First-principles data

Experiment gives MoC (phase not stated) a work function of 3.8 eV. When the (112̄0) gamma-molybdenum monocarbide surface (#187) (t_film = 4.4 Å) is calculated with LDA, the work function is 4.54 eV.
We ran r²SCAN on substitutional antimony on the sulfur site (site 5 of 7) in W₃NbS₇Se (#156) (14.3% Sb doping) and found that its density of states within about 0.4 eV of the Fermi level is 0.342 states/eV per atom.
We ran PBE+D3(BJ) on substitutional phosphorus on the selenium site (site 1 of 3) in TiMoSSe₃ (#156) (substitution level 1/12) and found that its substitution energy is 1.66 eV.
We ran PBE on substitutional lead on the gallium site (site 1 of 2) in defect chalcopyrite zinc gallium sulfide (substitution level 1/10) and found that its lattice constant a is 5.365 Å, its lattice constant c is 10.76 Å, its mean distance from the doped site to its 4 nearest neighbours is 2.674 Å and its change in volume per atom is 2.065 %.
We ran PBEsol on the (110) surface of TiSnS4 (Imma) (10.0 Å film) and found that its electron affinity is 5.37 eV.
Experiment gives PbTe (Fm-3m) a smallest direct gap of 0.32 eV (rocksalt, 300 K). We ran PBEsol on rocksalt lead(II) telluride and found that its theoretical smallest direct gap is 0.611 eV.
When the (110) 3C-carborundum surface (#216) (18.6 Å film with H-terminated surfaces) is calculated with LDA (remark: doubtful: it includes the strain energy of another functional's geometry), the surface energy relative to the bulk and H2 molecules is -0.176 J/m².
We ran r²SCAN on the (112̄0) Mg₂Sn₂As₃ surface (#160) (t_film = 4.1 Å) (remark: doubtful) and found that its density of states within about 0.2 eV of the Fermi level is 0.166 states/eV per atom.